Q: What does GGA-PBEsol give for a neutral Hf-site vacancy in trigonal HfTaNbC₃ [P3m1] (24-atom supercell, elemental reference states)?
A: The formation energy is 6.8 eV.

Q: What does DFT-LDA give for the (001) surface of galena (PbS) [Fm-3m] (11.8 Å film)?
A: The computed smallest direct gap is 1.140 eV.
In the lab, bulk PbS (rocksalt, Fm-3m) shows a smallest direct gap of 0.41 eV (300 K).

Task: estimate the GGA-PBE result for Br replacing S in a sheet of WSSe (substitution level 1/12) (remark: doubtful).
Answer: work function 3.5 eV

Q: What does DFT-LDA give for a two-dimensional structure of trigonal Ga₂SeS [P3m1] (2 monolayers) (remark: doubtful)?
A: The electron affinity is 3.8 eV.

Q: What does PET-OMat-S (machine-learned potential) give for orthorhombic GaAl₃Sb₄ [Amm2]?
A: The formation energy is -0.1 eV per atom.

Task: estimate the r²SCAN0 result for orthorhombic SiGe₂N₄ [Imma].
Answer: computed band gap 4.7 eV

Q: What does rVV10 give for Se replacing S (site 1 of 3) in trigonal NbSn₂S₆ [P3̄m1] (substitution level 1/24)?
A: The density of states within about 0.4 eV of the Fermi level is 0.263 states/eV per atom.

Task: estimate the rev-vdW-DF2 result for brucite-type H₂NiO₂.
Answer: mean electron effective mass 1.54 electron masses

Q: What does GGA-PBE give for Sb substituting for As (9-fold site) in Cu2MnNiAs2 [P21/m] (25% Sb)?
A: The density of states within about 0.4 eV of the Fermi level is 0.526 states/eV per atom, the spin polarisation near the Fermi level is -7.50 %, the net spin moment of the cell is 6.885 μB and the largest spin moment on one atom is 3.454 μB.

Q: What does r²SCAN give for monoclinic Pd₇Ga₃(010) surface [C2/m] (8.2 Å thin film)?
A: The computed band gap is 0.0 eV.

Q: What does MACE-MPA-0 (machine-learned potential) give for orthorhombic In₂B₂As₃P [Fmm2] (remark: doubtful: it relaxed to a cell whose proportions differ from the given one's by over 8%)?
A: The shear modulus (Hill average) is 21.24 GPa, the Young's modulus (Hill average) is 57.64 GPa, the highest zone-centre vibration of the computed cell is 423.1 cm⁻¹, the energy of mixing from InBAs2 and InBP2 in the P-4m2 structure is -12.16 meV/atom, the Poisson's ratio (Hill average) is 0.357 and the Vickers hardness (empirical estimate) is 3.207 GPa.

Task: estimate the GGA-PBEsol result for tetragonal Sr₂HfPbO₆ [P4/mmm] (remark: doubtful).
Answer: hole mass (harmonic mean over directions) 1.171 m_e

Q: What does GGA-PBEsol give for YTi2S4I [P4/mmm]?
A: The lowest optical phonon at the zone centre (negative if imaginary) is 40.59 cm⁻¹.

Task: estimate the rigid-ion Morse (force field) result for the (010) surface of Li2CoTiO4 [C2/m] (5.9 Å film).
Answer: surface energy 1.6 J/m²

Q: What does HSE give for a two-dimensional structure of Mo₃WTe₈ (remark: doubtful: the step to a band edge, which was taken from another method's bands, may not hold here)?
A: The ionization potential is 5.2 eV.

Task: estimate the MACE-MPA-0 (machine-learned potential) result for a neutral Ir-site vacancy in antifluorite diiridium phosphide (P-rich environment, 24 atoms per supercell).
Answer: formation energy 0.4 eV